First-principles data

tetragonal tungsten disilicide, W-site Re, 1 in 9 by PBEsol -> substitutional energy 0.24 eV
antiperovskite Ca3PbO (space group Pm-3m), N substituting for O, 1 in 7 by SevenNet-0 (machine-learned potential) -> substitutional energy 3.61 eV
trigonal Cd5HgSTe5 (space group P3m1, #156), Te-site Sb (site 5 of 5), 1 in 15 by PBE -> substitutional energy 1.55 eV
TaTi3Si4 (space group Pmmm), Nb substituting for Ta, 1 in 4 by r2SCAN -> substitutional energy -0.26 eV
cubic copper (space group Fm-3m, #225), substitutional Au, 1 in 27 by PET-MAD-S 1.6 (machine-learned potential) -> substitutional energy 0.06 eV
trigonal W2Mo2S7Se (space group P3m1, #156), S-site Te (site 2 of 7), 1 in 28 by MACE-MPA-0+D3(BJ) (machine-learned potential) -> substitutional energy 1.65 eV
TaMoN2 (space group P-6m2), Nb substituting for Ta, 1 in 9 by PBE (remark: doubtful: it includes the strain energy of another functional's geometry) -> substitutional energy -0.12 eV
tetragonal PtHg2 (space group P4/mmm, #123), Pt-site Ni, 1 in 8 by r2SCAN -> substitutional energy 0.51 eV
rhombohedral BiRuO3 (space group R3c, #161), Bi-site Pb, 1 in 6 by PET-OMAD-S (machine-learned potential) -> substitutional energy 0.02 eV
Fe2CoNi3B6 (space group Amm2), Pd substituting for Ni (site 2 of 2), 1 in 6 by PBEsol -> substitutional energy 1.11 eV
Ta2Si (space group I4/mcm), Ga substituting for Si, 1 in 8 by PET-MAD-S 1.6 (machine-learned potential) -> substitutional energy 1.02 eV
1T-tin(IV) selenide, Sn-site Ge, 1 in 9 by PBE+D3(BJ) -> substitutional energy 0.82 eV
Zn2TiO4 (space group P4122), Cu substituting for Zn (4-fold site), 1 in 8 by PBE -> substitutional energy 2.50 eV
R8 Si (space group R-3), As substituting for Si (site 2 of 2), 1 in 32 by r2SCAN (remark: doubtful) -> substitutional energy 0.52 eV
hexagonal TaWS4 (space group P-6m2, #187), S-site P (next to 3 Ta), 1 in 16 by PET-OMat-S (machine-learned potential) (remark: doubtful: it includes the strain energy of another functional's geometry) -> substitutional energy 1.85 eV
tetragonal Ag2Zn (space group I4/mmm, #139), Zn-site In, 1 in 9 by PET-OMat-S (machine-learned potential) -> substitutional energy 0.25 eV
α-germanium(IV) nitride, Ge-site Si (site 2 of 2), 1 in 12 by PBEsol -> substitutional energy -2.37 eV
trigonal ordered PtS0.5Se1.5 (space group P3m1, #156), Se-site Te (site 1 of 3), 1 in 12 by MACE-MPA-0 (machine-learned potential) (remark: doubtful: it includes the strain energy of another functional's geometry) -> substitutional energy 0.07 eV
rhombohedral CuCrGe2O6 (space group R3, #146), Cr-site Ti, 1 in 4 by PBE -> substitutional energy -2.41 eV
monoclinic MgHg2Zn3S6 (space group Cm, #8), Zn-site Cu (site 3 of 3), 1 in 6 by r2SCAN -> substitutional energy 1.88 eV
hexagonal WMo2C3 (space group P-6m2, #187), W-site vanadium, 1 in 4 by r2SCAN -> substitutional energy 0.04 eV
CuAu-ordered GaAs0.5Sb0.5 (space group P-4m2, #115), Sb-site Te, 1 in 8 by MACE-MPA-0 (machine-learned potential) -> substitutional energy -0.24 eV
cubic Sc4Ir7Si6 (space group Im-3m, #229), Si-site Sb, 1 in 12 by PET-OMat-S (machine-learned potential) -> substitutional energy 1.11 eV
GaAl4Sb5 (space group Cm), S substituting for Sb (next to 4 Al), 1 in 15 by PBEsol -> substitutional energy -0.23 eV
rhombohedral ordered AlP0.5As0.5 (space group R3m, #160), As-site Se, 1 in 13 by MACE-MPA-0+D3(BJ) (machine-learned potential) -> substitutional energy -0.70 eV
trigonal HgZn5SeTe5 (space group P3m1, #156), Zn-site Li (site 2 of 5), 1 in 15 by PBEsol (remark: doubtful) -> substitutional energy -0.87 eV
Al4Se3S (space group P3m1), Cl substituting for S, 1 in 4 by PBE+D3(BJ) -> substitutional energy 0.94 eV
In2GaAsSb2 (space group Pmn21), Sn substituting for As, 1 in 4 by PBEsol+D3(BJ) (remark: doubtful: it includes the strain energy of another functional's geometry) -> substitutional energy 1.01 eV
In2GaP3 (space group P3m1), Zn substituting for In (site 2 of 2), 1 in 8 by PBEsol -> substitutional energy 0.45 eV
triclinic Cd2Sn2GeO8 (space group P-1, #2), Sn-site Sb, 1 in 4 by PBEsol (remark: doubtful: it relaxed to a cell whose proportions differ from the given one's by over 8%) -> substitutional energy 1.14 eV
rhombohedral ordered In0.5Al1.5O3 (space group R3, #146), Al-site Zr (site 1 of 3), 1 in 12 by PET-OMAD-S (machine-learned potential) -> substitutional energy 0.47 eV
monoclinic HgZn2SeTe2 (space group Cm, #8), Hg-site Ga, under +4.5% of biaxial strain in the (10-10) plane (on the ordered crystal's own axes), 1 in 4 by PBEsol -> substitutional energy 0.08 eV